Computed values

Formula, Symmetry, Case, Theory, Remark, Result
cubic AgCu4Bi, F-43m, "point defect Mg(Ag), 1 out of 4", DFT-r2SCAN, doubtful, DOS near EF (about ±0.4 eV) 0.242 states/eV per atom
V4AuCuC2, P-6m2, -, DFT (LDA), -, DOS near EF (about ±0.4 eV) 0.693 states/eV per atom
trigonal SbSeCl, P3m1, "two-dimensional crystal, 3 layers thick", DFT (LDA), doubtful, EA 4.5 eV
monoclinic In7As5Sb2, Cm, "point defect S(As) (site 1 of 5), 1 out of 15", DFT-PBEsol, doubtful, substitution energy E_sub -0.3 eV
(101)-oriented tetragonal W6Mo surface, I4/mmm, film 9.4 angstroms in thickness, DFT-r2SCAN, -, DOS near EF (about ±0.2 eV) 0.728 states/eV per atom
Ta5W6Mo, Immm, "(001) surface, 20.3 Å film", DFT-HSE06, -, calculated band gap 0.0 eV
tetragonal La2Cr2CSi2, I4/mmm, -, DFT-HSE06, -, DOS near EF (about ±0.4 eV) 0.390 states/eV per atom
orthorhombic Ti3Co, Imm2, -, DFT-PBEsol, -, lowest Γ-point phonon frequency excluding acoustic modes (imaginary reported as negative) 121.5 cm^-1
(010)-oriented orthorhombic barium zincate surface, Pna2_1, film 3.7 angstroms in thickness, HSE12, doubtful: it includes the strain energy of another functional's geometry, specific surface energy 0.4 J/m^2
monoclinic NbVMo8Si6, C2, "neutral point defect Vac(Si) (next to 8 Mo and 2 Si), vs. pure elements, 32 atoms/cell", PET-OMat-S (machine-learned potential), -, formation energy E_f 2.4 eV
monoclinic InGa5N5As, Cm, -, DFT-HSE06, -, DOS near EF (about ±0.4 eV) 0.035 states/eV per atom
(110)-oriented cubic Rb3Bi surface, -, film 15.8 angstroms in thickness, DFT-r2SCAN, -, specific surface energy 0.2 J/m^2